DFT results

1. Zr5SiSb3 [P63/mcm, #193], at the r2SCAN equilibrium geometry: HSE06 + Boltzmann transport with a constant mean free path (remark: not checked against measurements) transverse ordinary magnetoresistance Δρ/ρ_0 (three-axis mean, B × mean free path = 100 T·nm) 4.8 %, transverse ordinary magnetoresistance Δρ/ρ_0 (three-axis mean, B × mean free path = 1000 T·nm) 93 %, orbital Δρ_∥/ρ_0 averaged over three axes at Bℓ = 100 T·nm 2.6 %, orbital Δρ_∥/ρ_0 averaged over three axes at Bℓ = 1000 T·nm 38 %
2. OH-terminated a-TiO2 (4.1 groups/nm²) following O–H* + Ru(tmm)(CO)3(g) → O–Ru(CO)3(tmm·H)*, reaction Ru(CO)3(tmm·H)* + H2 → RuH(CO)3* + tmm·H2, 1.46 nm² periodic slab, gas held at 10 Pa: transition-state theory on rev-vdW-DF2//r2SCAN+rVV10 (remark: not checked against measurements; one patch of a glass that a learned potential made; with estimated vibrations) log10(r_net / s⁻¹) per site at 150 °C, competing reactions neglected -11.9, log10(r_net / s⁻¹) per site at 250 °C, competing reactions neglected -9.0, log10(r_net / s⁻¹) per site at 350 °C, competing reactions neglected -7.1, log10(r_net / s⁻¹) per site at 450 °C, competing reactions neglected -5.7
3. clean Si(001)-2×1, with its top layer of Sb, reaction Bi (adatom) + Sb (top layer) → Bi (top layer) + Sb (adatom) (incorporation of an adatom), 2.36 nm² cell: r2SCAN+rVV10 mean bond length ⟨d(Bi–host)⟩ in the adatom configuration 2.92 Å
4. H interstitial in low-density amorphous InGaZnO4 (5.24 g/cm³), 168-atom supercell, sample 4: HSE06 (remark: a learned potential made the glass; not checked against measurements; the RPA puts such levels lower in energy) position of the (+1/-1) defect level below the bottom of the conduction band (energetically most favourable site for each charge, hydride centres only at -1) -0.68 eV, depth of the thermodynamic transition level ε(+1/-1) below the CBM, using the most stable site for each charge -0.28 eV
5. elementary step CH3NC(CH2)O* + O* → CH3NC(CH)O* + OH* on Ru(10-11): r2SCAN+rVV10//rev-vdW-DF2 (remark: not checked against measurements) reaction energy E_rxn, non-interacting separate adsorbates 0.45 eV
6. β-Si3N4(10-10) with 3.0 HCl/nm² adsorbed on the bare surface, 1.32 nm² surface cell: r2SCAN+rVV10 (remark: a rebuilt layer, which a real surface needn't reach) ΔV_vac relative to the unmodified surface, referenced to the bulk-like potential in the slab interior -0.44 eV
7. formation of SiI2* and iPr-AMD* from SiI2N(C(CH3)(NCH(CH3)2))(CH(CH3)2)* on δ-Ni2Si(100) terminated by nickel (unit cell edges b < a < c), iPr-amd: N,N'-diisopropylacetamidinate: harmonic transition-state theory on rev-vdW-DF2 (remark: this method missed its lab check on barriers) log10 of the forward rate constant in s⁻¹ at 200 °C 8.6, log10 of the forward rate constant in s⁻¹ at 300 °C 9.2, log10 of the forward rate constant in s⁻¹ at 400 °C 9.7
8. the reaction CH2OH* → CH2* + OH* on Ru/Si-terminated CsCl-type RuSi(110): harmonic transition-state theory on optB88-vdW//rev-vdW-DF2 (remark: the same calculation in rev-vdW-DF2 missed its lab check on barriers) log10 of the forward rate constant in s⁻¹ at 200 °C 10.9, log10 of the forward rate constant in s⁻¹ at 300 °C 11.3, log10 of the forward rate constant in s⁻¹ at 400 °C 11.5, base-10 logarithm of the per-site reverse rate constant in s⁻¹ at 300 °C and unit coverages 4.8
9. the gas-phase dissociation Ir(EtCp)(CO)2⁺ → Ir(CO)2⁺ + EtCp: ωB97M-V//ωB97X-D3(BJ) (remark: not checked against measurements; a ground state's spin is unsure) E_diss at 0 K 5.38 eV
10. polar orthorhombic (Pca2_1) Hf0.5Zr0.5O2, Al on 6.25% of cation sites, Y on 6.25% of cation sites, compensating O vacancies on 3.12% of O sites, stress-free, Hf14Zr14Al2Y2O62 SQS supercell, one configuration: HSE06 (remark: not checked against measurements; uncertain, as one strain is very soft) Hill average of the bulk modulus, K_H 197 GPa, isotropic aggregate shear modulus, (G_V + G_R)/2 76 GPa
11. dissociation of adsorbed SiH2N(CH3)2 into adsorbed SiHN(CH3)2 and H on Mo(321): harmonic transition-state theory on RPBE//rev-vdW-DF2 log10 of the forward rate constant in s⁻¹ at 200 °C 12.4, log10 of the forward rate constant in s⁻¹ at 300 °C 12.6, log10 of the forward rate constant in s⁻¹ at 400 °C 12.7, base-10 logarithm of the per-site reverse rate constant in s⁻¹ at 300 °C and unit coverages 7.2
12. the gas-phase dissociative ionization e⁻ + SiMe2(OH) → SiMe2 + OH⁺ + 2 e⁻: CCSD(T)//ωB97X-D3(BJ) (remark: not checked against measurements) thermodynamic threshold energy at 0 K 17.21 eV
13. H-containing amorphous SiOCN (11 at.% H, simulated as Si40O40N18C10H14), one CO molecule, at the minimum-energy site of one simulation cell, centre 3.09 Å from the closest atom of the guest-free glass, closest contact C···H = 2.60 Å: rev-vdW-DF2 on r2SCAN+rVV10 geometries (remark: not checked against measurements; the glass is a bond-switching model; for the intact gas, which may also react with the glass) E(host + dissolved gas) − E(host) − E(free gas) -0.29 eV
14. fivefold-coordinated site on GaF3(01-12), reaction Ga(CH3)2* + F* + Al(CH3)3(g) → Ga(CH3)3* + AlF(CH3)2(g) at a top Ga atom (originally bonded to 5 F), 2.01 nm² surface cell: r2SCAN+rVV10 (remark: not checked against measurements; a state may be metastable) ΔE of ligand uptake 0.03 eV
15. Pt(MeCp)Me3 adsorbed on bare bixbyite In2O3(111), molecularly adsorbed at 0.56 per nm²: r2SCAN+rVV10 net QTAIM charge of the adsorbate 0.09 e, adsorption-induced change in vacuum level, ΔE_vac -0.50 eV
16. H-containing amorphous SiBCN (8 at.% H, simulated as Si28B24N54C8H10), one CO molecule, most favorable site in one cell, center to nearest glass atom 2.71 Å before insertion, shortest contact after insertion 2.39 Å for C–H, no thermal motion: r2SCAN+rVV10 (remark: the glass is a bond-switching model; for the intact gas, which may also react with the glass) highest harmonic vibrational wavenumber of the guest in the rigid glass 2130 cm-1, 2nd highest harmonic vibrational wavenumber of the guest in the rigid glass 220 cm-1, 3rd highest harmonic frequency of the guest (host atoms fixed) 160 cm-1, 4th highest harmonic eigenfrequency of the guest with the glass immobilised 130 cm-1, 5th highest harmonic eigenfrequency of the guest with the glass immobilised 100 cm-1, 6th highest harmonic eigenfrequency of the guest with the glass immobilised 80 cm-1